Computed values

Within rev-vdW-DF2, BaIn<sub>2</sub>Se<sub>2</sub> [R-3m, no. 166] is found to have a volume per atom of 31.9 Å3/atom.
In<sub>4</sub>S<sub>3</sub> [Pnnm, no. 58] (temperature: 600, bands: hse06, carriers: electrons, doping: 19) was studied in r²SCAN's bands fitted to HSE06's (with spin-orbit coupling), where its band gap used in the calculation (HSE06 with spin-orbit coupling) equals 1.13 eV.